First-principles data

crystal; space group; case; functional; remark; result
NbSi; Pnma; (211) surface plane; r2SCAN+rVV10; -; surface energy per unit area 1.85 J/m2
ZrNi₂Si₃; I4/mmm; -; PBEsol; -; "calculated density 5.88 g/cm3; energy above the convex hull of competing phases -5 meV per atom; density of states at the Fermi energy 0.36 per eV per atom"
Sc₂ZrN; Immm; -; r2SCAN; -; formation energy -1.00 eV/atom
Ta₅Si₃N; P6₃/mcm; (112̄2) surface plane; r2SCAN; on (11−22), with the saddle 0.57 eV below the gas; dissociative adsorption barrier of gas-phase H₂O (r2SCAN) 0.00 eV